Simulation summary

With r2SCAN+rVV10, we obtain for the (111) facet of YHg2Te (yttrium mercury telluride) in Cmcm, no. 63 a γ_surf of 0.73 J/m².